First-principles data

| Crystal | Space group | Method | Remark | Heat of formation [eV atom⁻¹] | measured |
|---|---|---|---|---|---|
| hexagonal Ti3Mo3Ge2Si | No. 189 | r²SCAN+SOC | - | -0.55 | - |
| rhombohedral InGa3AsBi3 | No. 160 | DFT (LDA) | doubtful: it includes the strain energy of another functional's geometry | 0.04 | - |
| monoclinic ordered CuTa0.25Nb0.75O3 | No. 5 | DFT-r2SCAN | - | -2.18 | - |
| hexagonal ordered Cs2RbP0.5As0.5 | No. 187 | TM | doubtful: it includes the strain energy of another functional's geometry | -0.27 | - |
| LuNbN2 | P63/mmc | PET-MAD-S 1.6 (machine-learned potential) | - | -1.78 | - |
| rhombohedral ScAlSb2S6 | No. 160 | HSE06+D3(BJ) | - | -1.01 | - |
| rhombohedral ZnF2 | No. 166 | optB88-vdW | - | -2.46 | ZnF2 (tetragonal, P42/mnm): formation enthalpy -764 kJ/mol, or -2.64 eV/atom |
| cubic Ta7In | No. 225 | MS2 | doubtful: it includes the strain energy of another functional's geometry | 0.19 | - |